Crystal, Case, Theory, Remark, Result
SiF2* → SiF* + F* on the Si-terminated C54-TiSi2(111) surface, -, optB88-vdW//rev-vdW-DF2, not checked against measurements, reaction energy at infinite separation of the adsorbed species 0.50 eV
the reaction COH* → CO* + H* on Al-terminated γ-TiAl(110), -, r2SCAN+rVV10//rev-vdW-DF2, not checked against measurements; the slab's lower magnetic state isn't used, reaction energy at infinite separation of the adsorbed species -0.92 eV
bare Cu(111), "reaction Ru(tmm)(CO)3 → Ru(tmm)(CO)2* + CO* (Ru(tmm)(CO)3 = tricarbonyl(trimethylenemethane)ruthenium) at a full inhibitor layer of butylphosphonic acid (bound by BuPO3H2 → PC4H10O3* + ½ H2; 5.4 per nm²), 1.48 nm² cell", rev-vdW-DF2//r2SCAN+rVV10, "not checked against measurements; a product has no bond to the surface, and might desorb; a surface atom is drawn up, over an unknown barrier; the inhibitors move aside, over an unknown barrier", "reaction energy with the products still adsorbed, referenced to the separated reactants 2.28 eV"
decomposition of adsorbed Ru(CH2C(CH)CH2) to an adsorbed Ru atom and adsorbed CH2C(CH)CH2 on the Al-terminated (100) surface of RuAl, -, rev-vdW-DF2, this method puts whole depositions too far uphill, reaction energy at infinite separation of the adsorbed species 0.09 eV
*CCHCH2CH(O)CHC → *CCHCH(O)CH2CC + *H over W(110), -, rev-vdW-DF2, not checked against measurements, reaction energy at infinite separation of the adsorbed species -0.98 eV
amorphous Al2O3 with 7.2 OH/nm², "reaction OH* + CF3COOH → O2CCF3* + H2O, lateral cell area: 1.11 nm²", HSE06-D3(BJ)//r2SCAN+rVV10, not checked against measurements; one patch of a glass that a learned potential made; the slab has a lower form, "reaction energy with the products still adsorbed, referenced to the separated reactants -1.32 eV; E(separated products) − E(separated reactants) -0.04 eV; energy cost of desorbing the volatile by-product 1.28 eV"
CH2C(O)O* + O* → CHC(O)O* + OH* step on the (110) surface of Mo, -, rev-vdW-DF2, not checked against measurements, reaction energy at infinite separation of the adsorbed species 1.13 eV
Si(111):H with one H per top Si, "etch step (*Si)SiCl3 + H(g) → *Si• + SiHCl3(g) (H• breaking the last Si-Si back bond), lateral cell area of 1.15 nm²", rev-vdW-DF2//r2SCAN+rVV10, not checked against measurements, "energy of reaction between the separated reactants and the separated products -0.92 eV; reaction energy to the adsorbed products, referenced to the separated reactants, excluding desorption -1.24 eV; energy of the desorbed gaseous product relative to its adsorbed state 0.31 eV"
β-Si3N4(0001) with 6.0 NH2 and 6.0 NH per nm², "reaction N-H* + ZrCl4 → N-ZrCl3* + HCl (first ligand exchange), 1.50 nm² cell", ωB97M-V//r2SCAN+rVV10, not checked against measurements, "E(separated products) − E(separated reactants) -0.42 eV; energy of reaction from isolated reactants to isolated products, at the best site identified -0.97 eV; reaction energy to the adsorbed product state, referenced to the separated reactants, before desorption -0.81 eV; energy needed to release the adsorbed product into the gas phase 0.40 eV"
the reaction CH3C* → CH2C* + H* on Si-terminated NbSi2(10-12), -, RPBE//rev-vdW-DF2, not checked against measurements, reaction energy at infinite separation of the adsorbed species 0.24 eV
amorphous SiO2 with 4.1 OH per nm², "reaction O-H* + SnCl4 → O-SnCl3* + HCl, 1.45 nm² cell", optB88-vdW//r2SCAN+rVV10, not checked against measurements; one patch of a glass that a learned potential made; the slab has a lower form, "reaction energy with the products still adsorbed, referenced to the separated reactants -0.13 eV; E(separated products) − E(separated reactants) 0.17 eV; energy cost of desorbing the volatile by-product 0.30 eV"
glassy Hf2Si2O5N2, "reaction Si-N + HF → Si-F + H-N of one molecule with one Si-N bond, at one 1.71 Å bond picked for a low transition state, with the attacked Si bonded to 1 O and 3 N, and the leaving N to 1 Si and 2 Hf at angles of 122° and 130° to the bond", rev-vdW-DF2 on r2SCAN+rVV10 geometries, the same calculation in r2SCAN+rVV10 missed its lab check on reaction energies; a learned potential made the glass; the search is unsure in glasses with a metal; the molecule splits at another bond first; the attacked bond doesn't fully break, "energy change on reaction, starting from the free gas and the gas-free glass (negative when favoured) -0.86 eV"
O2* → 2 O* on Cp-precovered Ru(0001) (1.9 Cp/nm²), simulation cell of 1.59 nm² in the surface plane, rev-vdW-DF2, not checked against measurements; an adsorbed state may be short-lived, reaction energy at infinite separation of the adsorbed species -3.60 eV
the reaction NH3* + O* → NH2* + OH* on Si-terminated MnP-type RhSi(011) (axes b < a < c), -, r2SCAN+rVV10//rev-vdW-DF2, not checked against measurements, reaction energy at infinite separation of the adsorbed species -1.21 eV
clean Ge(001)-2×1 whose outermost atomic layer is Sb, "reaction 2 Sb (top layer) → Sb2(g) + a dimer vacancy (desorption of a group V dimer) at the two atoms of one dimer (bare Sb and bare Sb), 2.56 nm² slab cell", r2SCAN+rVV10, not checked against measurements; for the first to leave a perfect terrace, E_rxn to fully separated products 5.18 eV
MoOBr2* dissociation to MoBr2* and O* on the Mo/N termination of β-Mo2N(001), -, r2SCAN+rVV10//rev-vdW-DF2, this method puts whole depositions too far uphill, reaction energy at infinite separation of the adsorbed species 0.21 eV
Ge(100)-(2×1):H with one H per dimer atom, "etch step (*Ge)2(*GeH)GeH + H(g) → (*Ge)2GeH2 + *GeH• (H• breaking the Ge-Ge dimer bond), periodic slab with a lateral area of 1.28 nm²", r2SCAN+rVV10, not checked against measurements, E_rxn (product minus isolated reactants) -1.33 eV
Ir(CH2CHCH2)2* + O* → Ir(CH2CHCH2)(CH2CHCH)* + OH* step on the (211) surface of Ir, -, r2SCAN+rVV10//rev-vdW-DF2, this method puts whole depositions too far uphill, reaction energy at infinite separation of the adsorbed species -0.21 eV
the reaction SiH2* → SiH* + H* on Si-terminated PtSi(011) (axes b < a < c), -, r2SCAN+rVV10//rev-vdW-DF2, not checked against measurements, reaction energy at infinite separation of the adsorbed species -0.42 eV
"amorphous SiO2 (OH/Si = 1/6, modeled as Si36O75H6)", "reaction Si-O + H2 → Si-H + H-O of one molecule with one Si-O bond, single typical site: bond length 1.61 Å, Si under attack with 4 O neighbors, departing O with 2 Si neighbors and a bond angle of 134°", rev-vdW-DF2 on r2SCAN+rVV10 geometries, the same calculation in r2SCAN+rVV10 missed its lab check on reaction energies; the glass is a bond-switching model, "energy change on reaction, starting from the free gas and the gas-free glass (negative when favoured) 1.32 eV"
the reaction Rh(CH2CHCH2)2(CH2CHCH)* → Rh(CH2CHCH2)2* + CH2CHCH* on Rh(111), -, rev-vdW-DF2, this method puts whole depositions too far uphill, reaction energy at infinite separation of the adsorbed species -0.10 eV
"surface reaction CHCNH2_ads → CCNH2_ads + H_ads on NiSi(111), Ni/Si termination", -, r2SCAN+rVV10//rev-vdW-DF2, not checked against measurements, reaction energy at infinite separation of the adsorbed species 0.23 eV
the reaction cyclo[C(CH2CH3)(SiCl3)CHCHCHCH]* → cyclo[C(CH2CH3)(SiCl2)CHCHCHCH]* + Cl* on Ru/Si-terminated CsCl-type RuSi(110), -, RPBE//rev-vdW-DF2, not checked against measurements, reaction energy at infinite separation of the adsorbed species -0.59 eV
bare TiO2 anatase (101), "etch step *TiCl + HCl(g) → *TiCl-Cl + H (on 1 O) (HCl splitting its H-Cl bond; once the site has reacted with 1 HCl), lateral cell area of 1.16 nm²", HSE06-D3(BJ)//r2SCAN+rVV10, not checked against measurements; other bonds change too; the product isn't quite the equation's, energy change from the separated reactants to the product -1.11 eV
reaction SiO* → O* + Si* on Si-terminated hexagonal MoSi2(10-11), -, rev-vdW-DF2, not checked against measurements, reaction energy at infinite separation of the adsorbed species -0.23 eV
"surface reaction CHOH_ads → COH_ads + H_ads on CoAl(110), Al/Co termination", -, r2SCAN+rVV10//rev-vdW-DF2, not checked against measurements; the slab's lower magnetic state isn't used, reaction energy at infinite separation of the adsorbed species -1.16 eV
elementary step Ta(NH3)Br(ad) → TaBr(ad) + NH3(ad) on ε-TaN(10-11) terminated by N atoms, -, rev-vdW-DF2, this method puts whole depositions too far uphill, reaction energy at infinite separation of the adsorbed species -0.38 eV
the reaction (CH3)3CNH* → (CH3)3CN* + H* on Al-terminated Al3Ta(110), -, r2SCAN+rVV10//rev-vdW-DF2, not checked against measurements, reaction energy at infinite separation of the adsorbed species 0.40 eV
amorphous Ta2O5 with 4.7 OH/nm², "reaction RuCp2 → Ru(C5H5)* + C5H5* (RuCp2 = bis(cyclopentadienyl)ruthenium), lateral cell area: 1.27 nm²", rev-vdW-DF2//r2SCAN+rVV10, not checked against measurements; one patch of a glass that a learned potential made; the slab has a lower form, "reaction energy with the products still adsorbed, referenced to the separated reactants 1.17 eV"
NiO(acac)(a) → NiO(a) + acac(a) on nickel(111), acac: acetylacetonate, optB88-vdW//rev-vdW-DF2, this method puts whole depositions too far uphill, reaction energy at infinite separation of the adsorbed species 0.71 eV
"Cu2O(100) model of the Cu native oxide, with 5.6 bridging OH sites per nm²", "reaction O-H* + MoCl5 → O-MoCl4* + HCl at a full inhibitor layer of (dimethylamino)trimethylsilane (bound by SiMe3(NMe2) + H* → SiC3H9* + C2H7N; 2.8 per nm²), lateral cell area: 1.43 nm²", r2SCAN+rVV10, not checked against measurements, E(separated products) − E(separated reactants) 0.37 eV
the reaction CH2CNHC* → CH2CNC* + H* on Co(0001), -, optB88-vdW//rev-vdW-DF2, not checked against measurements, reaction energy at infinite separation of the adsorbed species 0.04 eV